First-principles data

Formula  Space group  Case  Functional  Remark  Electron effective mass m* [m_0]
AuAlF4  Cmmm  -  DFT (LDA)  -  0.74
ScPb₂SbO₆  #44  biaxial ε∥ = -2.4%, (100) plane  AM05  doubtful  0.34
Pb2SrZr3O9  P4/mmm  -  DFT (PBE)  doubtful  0.60
SiS₂  #5  -  DFT (r2SCAN)  -  0.64
Cs₂BaPbCl₆  #123  at 6 GPa  GLLB-SC  -  0.34
HfSnSSe3  P3m1  -  PBE+D3(BJ)  doubtful: the gap is so narrow that the bands may be inverted  0.37
CdZnAl4O8  Cm  -  PBE+D3(BJ)  -  0.35
Al₃P₂As  #156  -  WC  -  0.31
ordered In₀.₇₅Ga₀.₂₅Se₀.₇₅S₀.₂₅  #156  biaxial ε∥ = +1%, (0001) plane  PBE+D3(BJ)  doubtful: the gap is so narrow that the bands may be inverted  0.06
Rb₂AgYCl₆  #225  -  DFT (r2SCAN)  -  0.40
KCu₃O₂  #166  at 2.5 GPa  BLYP  -  1.29
ordered Zr₀.₇₅Hf₀.₂₅O₂  #123  at 4.5 GPa  DFT (LDA)  -  0.76
ordered Sn₀.₇₅Si₀.₂₅O₂  #12  -  mBJ  -  0.29
LuAgNF  #160  -  MS2  -  0.44
ordered ZrGe₀.₅Si₀.₅O₄  #143  [112̄0] axis strained uniaxially by +0.75%  DFT (PBEsol)  -  0.80
Cu4OS  P-43m  -  PBE+U  -  0.48